Formula  Space group  System  Theory  Remark  Result
nickel disilicide  Fm-3m  Nb impurity, Δμi ≤ 0 and vacancy E_f ≥ 0 as the only bounds on the rich limits, no limits from other compounds  PBEsol on r²SCAN geometries  not checked against measurements; this route is in doubt  activation energy for interstitial diffusion at equilibrium under Ni-rich conditions, referenced to the most stable site 5.30 eV; activation energy for interstitial diffusion at equilibrium under Si-rich conditions, referenced to the most stable site 5.30 eV
β-Si3N4(0001) with 6.0 NH2 and 6.0 NH per nm²  -  reaction N-H* + GeH4 → N-GeH3* + H2 (first ligand exchange), 1.50 nm² cell  rev-vdW-DF2//r²SCAN+rVV10  r2SCAN+rVV10 missed its lab check on barriers  E(TS) − E(adsorbed reactants) 1.83 eV; relative energy of the TS (separated reactants = 0) 1.65 eV; back-reaction barrier from the surface-bound products 1.73 eV; effective activation barrier E_eff (maximum height of any state above any preceding state, desorption included) 1.83 eV
reaction Ni(CH2CHCH2)(Cp)* → Ni(CH2CCH2)(Cp)* + H* on Ni-terminated δ-Ni2Si(100) (axes b < a < c) precovered with 1.9 CH2CHCH2 per nm²  -  slab cell with a surface area of 1.05 nm²  rev-vdW-DF2  this method missed its lab check on clean surfaces' barriers; the layer rearranges into a higher form than its reference, and a lower one may exist; close to its periodic image, so may depend on the cell's size; DFT didn't follow the whole path  transition-state level on the energy profile, with the gas-phase reactant as zero -0.83 eV
diffusion of palladium in bulk ruthenium  -  -  GGA-PBEsol  the same calculation in r2SCAN missed its lab check  Arrhenius activation energy for diffusion, including any point-defect formation term 5.29 eV
N_O point defect close to the interface of amorphous SiO2 on amorphous InGaZnO4  -  z = 0.8 Å into a-InGaZnO4 (z = 0 at interface 1), bonding neighbors: 1 Ga, 1 In, 1 Si  HISS  one site in one model; includes a wider rearrangement of the stack; not converged with the cell's size; an unsure charge correction; the same calculation in HSE06 missed its lab check  effective correlation energy U (negative for negative-U behavior), charge state +4 -1.01 eV; effective correlation energy U (negative for negative-U behavior), charge state +3 0.62 eV
F-covered AlN(0001), θ = 0.75 per top Al atom  -  recoil ejection of AlF from the surface, outward-normal kick to the whole AlF group incl. shared ligands, 3 Al-N, 1 Al-F and 1 F-Al bonds to the surface, Al 1.69 Å below the highest atom, 1.00 nm² cell, 0 K, one trajectory, 13.12 eV recoil, departing fragment = kicked atoms plus ligands that stayed on them, minus any that broke away  r²SCAN molecular dynamics  -  restoring force acting on the outgoing fragment, t = 114.04 fs 0.91 eV/Å; restoring force acting on the outgoing fragment, t = 145.39 fs -1.78 eV/Å
Si–N bond cleavage in the silicon nitride cluster model Si(NH2)2(OH)-NHSiH3 by HF with acetic acid in aqueous solution  -  3 extra explicit H2O, [preassociated etchant] = 1 M, associative alternative to the lowest-energy path found  ωB97M-V/C-PCM//B3LYP-D4  this method missed its lab check; ωB97M-V's Si-N barriers are far below those from measured etch rates  Gibbs energy of activation at 25 °C taken as the largest increase from the reactants or any preceding minimum 59.6 kJ mol⁻¹
Si0.5Ge0.5(100)-2×1 with one Cl saturating the dangling bond of each dimer atom  -  etch step (*Ge)2SiCl2 + Cl2(g) → (*Ge)SiCl3 + *GeCl (Cl2 breaking the Si-Ge back bond; once the site has reacted with 1 Cl2), Si center, neighbors before reaction Cl (2.03 Å), Cl (2.09 Å), Ge (2.37 Å) and Ge (2.43 Å), scission of the 2.43 Å bond, 1.22 nm² cell  r²SCAN+rVV10  includes the strain of a crowded layer; one random arrangement of the alloy  Si-Cl distance at the transition state (a bond that the reaction forms) 4.39 Å; Ge-Cl distance at the transition state (a bond that the reaction forms) 2.93 Å; scissile Cl–Cl bond length in the transition-state geometry 2.07 Å; scissile Si–Ge bond length in the transition structure 2.59 Å